| compound | space group | case | functional | remark | result | measured |
|---|---|---|---|---|---|---|
| In5As2Sb3 | Cm | (010) surface, 4.5 Å film | HSE | - | theoretical band gap 1.8 eV | bulk InAs0.4Sb0.6 (alloy, F-43m): optical gap = 0.1 eV (298 K, approximate composition of gap minimum; may be raised by Moss-Burstein shift, optical absorption) |
| MgScPdNi | F-43m | neutral Ni vacancy, 32-atom cell | r²SCAN | - | average nearest-neighbor outward relaxation at the defect site 0.001 Å; maximum host-atom displacement 0.040 Å | - |
| Ca3HfTi2Ir3Ga3 | Imm2, #44 | - | vdW-DF | - | directionally averaged hole effective mass (harmonic mean) 0.900 mₑ | - |
| Hf2Si | I4/mcm, #140 | gallium substituting for hafnium (Ga_Hf), 1 in 16 | GGA-PBEsol | - | ΔE_sub 1.7 eV | - |
| Sn2InSbTe5 | P21 | Hg substituting for Sb, 1 in 4 | vdW-DF | doubtful: it includes the strain energy of another functional's geometry | ΔE_sub 0.7 eV | - |
| (001)-oriented LiCaAs surface | Pnma, #62 | 15.7 Å film | HSE | - | electron affinity χ 1.6 eV | - |
| Hf2ZrTi2S10 | C2/m | sheet, 2 layers | SOGGA | - | electron affinity χ 5.6 eV | - |
| (100)-oriented Na4GaI5 surface | C2/m, #12 | 13.1 Å film | HISS | - | VBM depth below vacuum 5.8 eV | - |